scheelite-type silver pertechnetate (+1% uniaxial strain along [001]) was studied in HSE06, where its calculated band gap Eg equals 2.73 eV.